- zircon-type ZrSiO<sub>4</sub>, N<sub>O</sub>–Vac<sub>O</sub> pair, charge -1, atom: N with 1 Si at 1.67 Å and 2 Zr at 2.04 to 2.12 Å, part of the defect: HSE06 ΔSCF on r²SCAN geometries (remark: such values missed their lab check) core-level N 1s binding-energy shift (relative to N on O's site at charge -1) 0.24 eV
- rhombohedral lanthanum aluminate, Hf<sub>Al</sub>–N<sub>O</sub> pair, charge +2, atom: N with 1 O at 1.55 Å, 1 Al at 1.91 Å, 1 Hf at 2.13 Å and 4 La at 2.48 to 3.31 Å, part of the defect: r²SCAN ΔSCF (remark: such values missed their lab check) core-level N 1s binding-energy shift (relative to N on O's site at charge -1) 3.74 eV, initial-state part of the N 1s shift (relative to N on O's site at charge -1) 3.54 eV, final-state (screening) part of the N 1s shift (relative to N on O's site at charge -1) 0.20 eV
- Si<sub>3</sub>N<sub>4</sub>/Al<sub>0.25</sub>Ga<sub>0.75</sub>N stack with interfaces on the polar Al<sub>0.25</sub>Ga<sub>0.75</sub>N faces, N atom (bonded to 4 Si at 1.82 to 1.99 Å; 4.8 Å from the defect's centre; 3.6 Å into the amorphous Si3N4 from the interface at the metal face (0001) of Al0.25Ga0.75N) at an N vacancy (charge +3; 1.2 Å into the amorphous Si3N4 from the interface at the metal face (0001) of Al0.25Ga0.75N) in a stack: r²SCAN ΔSCF on HSE06 geometries (remark: atoms' shifts narrowly missed their lab check; one small model of the interface) core-level N 1s binding-energy shift (relative to the same atom without the defect) 2.20 eV
- α-quartz SiO2 (P3221), N on O's site next to Zr on Si's site, charge +1, atom: N with 1 O at 1.47 Å, 1 Si at 1.72 Å and 1 Zr at 2.06 Å, part of the defect: r²SCAN ΔSCF (remark: such values missed their lab check) core-level N 1s binding-energy shift (relative to N on O's site at charge -1) 5.27 eV, initial-state part of the N 1s shift (relative to N on O's site at charge -1) 5.58 eV, final-state (screening) part of the N 1s shift (relative to N on O's site at charge -1) -0.31 eV